DFT results

crystal & space group & system & theory & remark & result & expt. \\
\hline
Nb$_{3}$S$_{4}$ & P6$_{3}$/m & Ni$_{Nb}$ center, 1 in 12 & hybrid DFT (HSE06) & doubtful: it includes the strain energy of another functional's geometry & substitution energy 2.2 eV & - \\
Y$_{2}$Pt$_{6}$Al & C2/m & (001) surface plane, 18.0 Å film & r²SCAN+SOC & doubtful: it includes the strain energy of another functional's geometry & surface energy 1.0 J/m² & - \\
MgPb$_{3}$S$_{4}$ & R-3m & - & DFT (LDA) & - & theoretical band gap 0.3 eV & - \\
MgFeRhPt & F-43m & neutral Rh$_{Mg}$ center, 32-atom cell & DFT (r2SCAN) & - & density of states within about 0.4 eV of the Fermi level 0.577 states/eV per atom; spin polarisation near the Fermi level -47.60 %; net spin moment of the cell 36 μB; largest spin moment on one atom 3.520 μB & - \\
Sc2N & R-3m & - & hybrid DFT (HSE06) & doubtful: it includes the strain energy of another functional's geometry & formation energy -1.4 eV per atom & - \\
BaMgBiH & P3m1 & (11-20) surface plane, 7.2 Å film & DFT (r2SCAN) & - & ionization potential 4.3 eV & - \\
KN$_{3}$ & R-3m & - & optB88-vdW & - & mean electron effective mass 1.26 electron masses & - \\
CuZnP$_{2}$O$_{7}$ & C2 & As$_{O}$ center (site 1 of 4), 1 in 28 & DFT (PBEsol) & - & substitution energy 4.7 eV & - \\
Cd$_{8}$S$_{2}$Se$_{5}$Te & Cm & neutral Te$_{Se}$ center (site 5 of 5), 32-atom cell, from the pure elements & DFT (r2SCAN) & - & formation energy 0.5 eV & - \\
A-type Y2O3 & P-3m1 & - & RS-DDH & - & theoretical widest gap near the Fermi level 6.434 eV; theoretical gap between filled and empty levels 6.434 eV & Y2O3 (cubic, Ia-3): band gap = 5.6 eV \\
CaN$_{6}$ & Fddd & - & DFT (LDA) & - & theoretical widest gap near the Fermi level 3.408 eV; theoretical gap between filled and empty levels 3.408 eV & - \\
Ti$_{5}$MoCo$_{4}$ & P4/mmm & Hf$_{Ti}$ center (site 2 of 3), 1 in 20 & DFT (r2SCAN) & - & density of states within about 0.4 eV of the Fermi level 1.008 states/eV per atom & - \\
HfSeTe & Cm & Sb substituting for Te (site 4 of 5), 1 in 10 & rev-vdW-DF2 & doubtful: it includes the strain energy of another functional's geometry & substitution energy 1.3 eV & - \\
CsAgTeS$_{3}$ & P2$_{1}$/c & Mg$_{Ag}$ center, 1 in 4 & DFT (LDA) & doubtful: it includes the strain energy of another functional's geometry & substitution energy -2.0 eV & - \\
RbKCaH$_{4}$ & I4mm & (100) surface plane, 8.8 Å film & DFT (r2SCAN) & - & surface energy 0.3 J/m² & - \\
InGa4AsSb4 & Cm & (010) surface, 8.6 Å film & HISS & doubtful: it includes the strain energy of another functional's geometry & surface energy 0.6 J/m² & - \\
Co$_{2}$Ga$_{2}$Sn & P-3m1 & (0001) surface plane, 14.6 Å film & DFT (PBEsol) & - & density of states within about 0.2 eV of the Fermi level 0.756 states/eV per atom & - \\
TiMo & Pmmn & (010) surface plane, 4.4 Å film & hybrid DFT (HSE06) & - & density of states within about 0.2 eV of the Fermi level 0.628 states/eV per atom & - \\
Li$_{2}$MnBr$_{4}$ & Amm2 & - & DFT (r2SCAN) & - & net spin moment of the cell 20 μB; largest spin moment on one atom 4.612 μB & - \\
NaBaAgSnSe$_{4}$ & I-4 & (100) surface plane, 11.1 Å film & DFT (r2SCAN) & - & ionization potential 5.8 eV & - \\
Nb2FeB2 & P4/mbm & neutral B interstitial, 30-atom cell, from the pure elements & hybrid DFT (HSE06) & doubtful: it includes the strain energy of another functional's geometry & formation energy 1.8 eV & - \\
CuTeSe & P2$_{1}$3 & (001) surface plane, 6.3 Å film & DFT (PBEsol) & - & density of states within about 0.2 eV of the Fermi level 0.748 states/eV per atom & - \\
HfZrSn$_{2}$Se$_{8}$ & P-1 & - & rVV10 & doubtful: it relaxed to a cell whose proportions differ from the given one's by over 8% & density of states within about 0.4 eV of the Fermi level 0.393 states/eV per atom; shear modulus (Hill average) 12.92 GPa; Young's modulus (Hill average) 34.38 GPa; highest zone-centre vibration of the computed cell 217.2 cm⁻¹; energy of mixing from HfSnSe4 and ZrSnSe4 in the P-1 structure 0.104 meV/atom; Poisson's ratio (Hill average) 0.330 & - \\
BaSbO$_{2}$Cl & Cmcm & (100) surface plane, 8.7 Å film & DFT (r2SCAN) & - & ionization potential 5.9 eV & - \\